Calculated properties

Crystal, System, Functional, Remark, Lower limit of the ALD temperature window (scanned from 50 to 400 °C) [°C]
"Rh growth on Rh(211) by thermal ALD, half-cycle A: Rh(CH2CHCH2)(CO)2, half-cycle B: H2", "doses: 10 Pa for 2 s then 100 Pa for 10 s, with 5 s purges", a mean-field microkinetic model on RPBE//rev-vdW-DF2 (worse than guessing on published processes), "this model missed its lab check; every site acts as a step edge in the model; the precursor already loosens a ligand as it lands; the model has no sink for the precursor's carbon, so any that stays limits growth; the window has gaps", 50
"thermal ALD of Ru on Ru(0001) from Ru(C2H5)Cp(CO)2, then N2O", "doses: 10 Pa for 2 s then 100 Pa for 10 s, with 5 s purges", a mean-field microkinetic model on rev-vdW-DF2 (worse than guessing on published processes), "this model missed its lab check; the model has no sink for the precursor's carbon, so any that stays limits growth; rests on which adsorbates are assumed to crowd each other; the precursor may go on decomposing, so the real window may end far lower; the film may be impure; near this end, the cycles swing, perhaps falsely, and their mean is taken", 325